{"formula": "anatase TiO2 with 1 Er for Ti and 1 interstitial H in 16 formula units", "case": "lowest arrangement found, stress-free, space group Pm, the ideal anatase cell's axes a ≤ b", "xc": "PBEsol on r2SCAN+rVV10 geometries", "remark": "not checked against measurements", "average Born effective charge of O along the a axis [e]": -3.07, "mean Born effective charge Z*bb of O [e]": -3.15, "site-averaged BEC of O along c [e]": -2.76, "average Born effective charge of H along the a axis [e]": 0.50, "mean Born effective charge Z*bb of H [e]": 0.65, "site-averaged BEC of H along c [e]": 0.40}
{"formula": "free-standing slab model of the anatase (I41/amd) TiO2 (101) surface containing 6 cation layers", "case": "(2×1) surface supercell, unpassivated, 1 La_Ti + 1 F_O per 39 Å², dopants in the subsurface (second) cation layer", "xc": "PBEsol on r2SCAN+rVV10 geometries", "remark": "not checked against measurements", "solution energy (taking up hexagonal La2O3 and HF and giving off rutile TiO2 and H2O) [eV per La]": 0.678, "E_vac offset change vs. undoped film (dopant-side face − far face) [eV]": -0.59}
{"formula": "amorphous In-Ga-Zn oxide (In:Ga:Zn = 2:1:2)", "case": "O atom (bonded to 1 In, 1 Ga and 1 Zn; 3.51 Å from the defect) at an O vacancy (charge 0; the missing O was bonded to 1 Ga and 3 Zn; nearest metals Zn at 1.2 Å, Ga at 1.9 Å, Zn at 2.3 Å, Zn at 2.6 Å and Zn at 3.6 Å)", "xc": "r2SCAN", "remark": "not checked against measurements; a learned potential made the glass; with the core hole its sign may differ", "initial-state contribution to the O 1s binding energy shift from the average over O atoms in the defect-free film [eV]": -0.29, "ΔEB(O 1s, initial state) with respect to the same site in the defect-free cell [eV]": -0.04}
{"formula": "amorphous HfO2 with 6.7 F per nm²", "case": "ligand transfer F* + GeCl4 → Cl* + GeFCl3, which hands Cl to a top Hf atom (originally bonded to 5 F and 1 O), 1.19 nm² cell", "xc": "rev-vdW-DF2//r2SCAN+rVV10", "remark": "not checked against measurements; one patch of a glass that a learned potential made; the surface is metastable, as it has a lower form", "reactant adsorption energy before reaction (negative means binding) [eV]": -0.56, "energy of the separated products relative to the separated reactants [eV]": 0.38, "reaction energy to the adsorbed products, referenced to the separated reactants, excluding desorption [eV]": -0.05, "desorption energy of the volatile product [eV]": 0.43}
{"formula": "hydroxylated α-Al2O3(0001), with 15.3 bridging OH per nm²", "case": "reaction O-H* + O-Ge(OH)3* → (O)2Ge(OH)2* + H2O (condensation; following O-H* + GeCl4 → O-GeCl3* + HCl and then O-GeCl3* + H2O → O-GeCl2(OH)* + HCl and then O-GeCl2(OH)* + H2O → O-GeCl(OH)2* + HCl and then O-GeCl(OH)2* + H2O → O-Ge(OH)3* + HCl; the grafted Ge is bonded to one O and two OH of the surface), 1.37 nm² cell", "xc": "r2SCAN+rVV10", "zero-point vibrational energy correction to the activation barrier [eV]": -0.09, "ZPE correction to the reaction energy, to the separated products [eV]": -0.12}
{"formula": "RuAl", "sg": "Pm-3m", "case": "C-C pair (interstitial C), CsCl type structure, 108-site supercell", "xc": "RPBE on rescaled r2SCAN geometries", "remark": "not checked against measurements", "binding energy Eb in the most energetically favorable arrangement identified (positive values indicate attraction) [eV]": -0.039}
{"formula": "4H-SiC", "sg": "P63mc", "case": "Ti on Si's site next to interstitial C, 4H polytype, charge +1, spin 1/2, on the quasi-cubic site of Si, about Cs symmetry, nucleus: C with 1 C at 1.29 Å, 2 Si at 1.89 Å and 1 Ti at 2.31 Å, with the most spin", "xc": "r2SCAN on HSE06 geometries", "remark": "this charge is never the stable one; in a test radical the isotropic part was over 25% off the all-electron value", "isotropic HFCC for ¹³C [MHz]": 51.3, "b(¹³C) (where A∥ = a + 2b) [MHz]": 28.7}
{"formula": "HfZrO4", "sg": "Pc", "case": "Ga on Hf's site next to a vacancy of O, polar orthorhombic phase, Hf and Zr in alternate (001) planes, charge +2, spin 1/2, on the O site with 2 Hf and 1 Zr at a mean 2.11 Å, about C1 symmetry, nucleus: Ga with 5 O at 1.88 to 2.12 Å, part of the defect, 2.01 Å from the atom with the most spin", "xc": "r2SCAN on HSE06 geometries", "remark": "the sign means little, as η is near 1", "nuclear quadrupole coupling constant (NQCC) of gallium-69 [MHz]": 17.7}
{"formula": "the gas-phase dissociative electron attachment e⁻ + Si(OMe)3(dmae) → Si(OMe)3⁻ + dmae", "case": "dmae: 2-dimethylaminoethoxo", "xc": "r2SCAN-D4//ωB97X-D3(BJ)", "remark": "not checked against measurements", "0 K thermochemical threshold energy [eV]": 3.56}
{"formula": "NiCp(NO) adsorbed on Ni/Si-terminated NiSi(111) precovered with 5.2 CH3 per nm²", "case": "1.16 nm² surface supercell", "xc": "optB88-vdW//rev-vdW-DF2", "remark": "the same calculation in rev-vdW-DF2 missed its lab check on clean surfaces; the layer rearranges into a higher form than its reference, and a lower one may exist; an adsorbed state may be short-lived", "adsorption energy E_ads (negative = bound) [eV]": -0.93, "ΔΔE_ads vs. clean surface (positive = weaker binding) [eV]": 1.93}
{"formula": "Mo(110)/a-Al2O3/Mo(110) MIM structure with 6.2 added oxygen atoms per nm²", "case": "Mo atom (bonded to 1 O at 2.10 Å, 1 C at 2.28 Å and 8 Mo at 2.61 to 3.26 Å; bonded to the added C; in the electrode's outer plane) at C on O's site (0.9 Å outside the electrode's outer plane) in a stack", "xc": "PBEsol ΔSCF on r2SCAN geometries", "remark": "atoms' shifts narrowly missed their lab check; one small model of the interface; the stack has a lower, rebuilt form; includes a wider rearrangement of the stack; atoms move off their sites", "Mo 3d5/2 XPS peak position in binding energy (EF = 0, calibrated to one measured peak) [eV]": 228.16, "Mo 3d core-level shift (CLS) referenced to the mean binding energy within the electrode in the absence of the defect [eV]": 0.03, "initial-state part of ΔEB(Mo 3d) w.r.t. the mean EB of interior electrode sites with the defect absent [eV]": 0.16, "core-hole relaxation part of the Mo 3d chemical shift with respect to the average line inside the electrode in the pristine structure [eV]": -0.13}
{"formula": "2H-MoS2", "case": "F–O complex (F_{S}–O_{S}), 2H polytype, at the measured lattice, charge -1, Cs symmetry, atom: the defect's O, with 3 Mo as neighbours", "xc": "r2SCAN", "highest local vibrational mode (LVM) frequency with only this atom allowed to move [1/cm]": 486, "Einstein-oscillator wavenumber ν̃_E for one atom vibrating along its second-stiffest axis in an otherwise rigid lattice [1/cm]": 480, "Einstein-oscillator wavenumber ν̃_E for one atom vibrating along its axis of smallest force constant in an otherwise rigid lattice [1/cm]": 473}